a free-standing (111) film of 2 cation layers cut from cubic P-43m ZrO2, bare by r²SCAN on r²SCAN+rVV10 geometries (remark: not checked against measurements; the film left that phase as it relaxed, and what it became depends on the search) → excess energy per surface area (mean of both faces, relative to the crystal) 1.113 J/m², energy relative to the bulk monoclinic (P21/c) phase 895.6 meV per cation, magnitude of the difference between its faces' vacuum levels 0.00 eV
isolated slab with 8 metal-atom layers built from bulk ferroelectric Pca21 HfO2 in the (101) orientation, polar axis c, at +1.5% biaxial strain, bare by LDA on r²SCAN+rVV10 geometries (remark: not checked against measurements; includes the effect of the field from its faces' net charge; it may have no barrier to the lower form; only metastable) → excess energy per surface area (mean of both faces, relative to the equally strained crystal) 2.086 J/m², energy relative to the bulk monoclinic (P21/c) phase without strain 694.0 meV per cation